First-principles data

rVV10 predicts that ordered In₀.₂₅Al₀.₆₂₅Ga₀.₁₂₅Te₀.₃₇₅Se₀.₁₂₅S₀.₅ (space group Cm, monoclinic) has an electron effective mass of 0.19 m_0. r²SCAN predicts that the cesium rubidium copper antimonide CsRb₄CuSb₂ (space group R-3m, rhombohedral) has an electron effective mass of 0.22 m_0. HISS gives the titanium vanadium oxide TiVO₄ (space group P2₁/m, monoclinic) an electron effective mass of 1.31 m_0. r2SCAN+D3(BJ)-ATM+SOC predicts that Cs1 S2 Se1 Ti1 (space group P-1, triclinic) (remark: doubtful) has an electron effective mass of 1.29 m_0. GGA-PBEsol predicts that F2 Ge1 I1 K1 (space group P2₁/m, monoclinic) (remark: doubtful) has an electron effective mass of 0.34 m_0. GGA-PBEsol gives ordered Ba₀.₅Sr₂.₅Ti₂O₇ (space group Cmmm, orthorhombic) an electron effective mass of 0.58 m_0. GGA-PBEsol gives Mg6SeS2Te3 (space group P31m) an electron effective mass of 0.22 m_0. HSE gives NaCu3ZrTeSeS2 (space group Cm) an electron effective mass of 0.52 m_0. GGA-PBEsol predicts that the calcium molybdenum oxide Ca₂MoO₅ (space group C2, monoclinic) has an electron effective mass of 3.07 m_0. GGA-PBEsol gives B3 Ga2 P5 (space group Cm, monoclinic) (remark: doubtful) an electron effective mass of 0.36 m_0. rVV10 gives a sheet of TaGaOCl4 (space group C2) (2 layers) an electron effective mass of 0.72 m_0. mBJ predicts that the strontium calcium hafnium oxide Sr₃Ca₃HfO₈ (space group C2/m, monoclinic) has an electron effective mass of 0.84 m_0. GGA-PBEsol predicts that ordered SrS₀.₂₅Te₀.₁₂₅Se₀.₆₂₅ (space group Immm, orthorhombic) has an electron effective mass of 0.38 m_0. r²SCAN predicts that O8 Se3 Te1 (space group C2, monoclinic) (remark: doubtful) has an electron effective mass of 1.99 m_0. GGA-PBEsol gives Mg4Pb4TeS3Se4 (space group P1) (remark: doubtful) an electron effective mass of 0.34 m_0. OFR2 gives ordered InSbSe₀.₂₅S₀.₇₅ (space group Cm, monoclinic) an electron effective mass of 0.38 m_0. HSE predicts that ordered CsO₄I₀.₅Br₀.₅ (space group I-4m2, tetragonal) has an electron effective mass of 0.76 m_0. SCAN predicts that Ca3NbVO8 (space group Cm) (remark: doubtful) has an electron effective mass of 4.20 m_0. GGA-PBEsol predicts that ordered ZnSiP₀.₅Sb₁.₅ (space group C2, monoclinic) (remark: doubtful) has an electron effective mass of 0.18 m_0. WC gives As2 Co1 P2 Rh1 (space group Pc, monoclinic) an electron effective mass of 0.57 m_0. v2-sregTM predicts that a freestanding sheet of ordered MoSe₀.₅Te₁.₅ (space group Cm, monoclinic) (3-layer) has an electron effective mass of 0.69 m_0. HSEsol gives CsRbNb2N4 (space group F-43m) an electron effective mass of 0.35 m_0. PBEsol+D3 predicts that a freestanding sheet of ordered Ga₀.₅Al₀.₅Se₀.₅S₀.₅ (space group P3m1, trigonal) (4-layer) has an electron effective mass of 0.50 m_0. HISS predicts that Al2 S1 Se2 (space group Imm2, orthorhombic) has an electron effective mass of 0.37 m_0. rVV10 gives a freestanding sheet of Br1 Sb1 Te1 (space group P3m1, trigonal) (2-layer) an electron effective mass of 0.24 m_0. HLE16 predicts that C₈N₄H₂₄BrCl (space group P2₁, monoclinic) has an electron effective mass of 1.37 m_0. MS1 gives the rubidium lithium rhodium bromide Rb₂LiRhBr₆ (space group P-3m1, trigonal) an electron effective mass of 1.20 m_0. DFT-LDA predicts that ordered Al₀.₂₅Ga₀.₇₅Te₀.₁₂₅S₀.₆₂₅Se₀.₂₅ (space group Cm, monoclinic) (remark: doubtful) has an electron effective mass of 0.48 m_0. HSE predicts that ordered Mg₀.₅Cd₀.₂₅Hg₀.₂₅Te (space group P3m1, trigonal) has an electron effective mass of 0.11 m_0. PBEsol+D3(BJ) predicts that ordered BaSrSi₀.₂₅Ge₀.₇₅ (space group P-43m, cubic) (remark: doubtful: the gap is so narrow that the bands may be inverted) has an electron effective mass of 0.16 m_0. GGA-PBEsol predicts that Ba4H4Se4I3Br (space group Cm) (remark: doubtful) has an electron effective mass of 0.70 m_0. SG4 gives LiNbO3-type MgTiO3 (space group R3c) (remark: doubtful) an electron effective mass of 1.85 m_0.